DFT results

H-terminated 4H-SiC(11-20), reaction CH3(g) + H* → CH4(g) (abstraction by a radical) at a surface Si atom, surface supercell of 1.07 nm² / rev-vdW-DF2//r2SCAN+rVV10 (remark: r2SCAN+rVV10 missed its lab check on barriers) / energy barrier measured from the adsorbed state: 0.09 eV / saddle-point energy relative to the separated reactants: -0.06 eV / energy barrier of the reverse surface reaction, from adsorbed products: 0.99 eV / energetic span of the reaction path, desorption included (largest rise from any state to a later one): 0.14 eV
clean TiN(100), reaction [C2H5O]* + RuCp2 → C5H5* + [C2H5O]Ru(C5H5) (RuCp2 = bis(cyclopentadienyl)ruthenium) at a full inhibitor layer of ethanol (bound by EtOH → C2H5O* + ½ H2; 6.7 per nm²), less one molecule per cell,, supercell area of 1.78 nm² / rev-vdW-DF2//r2SCAN+rVV10 (remark: not checked against measurements; a lower path may exist; from a constrained structure, not a true saddle; its electronic state is in doubt) / reaction barrier from the adsorbed state: 4.85 eV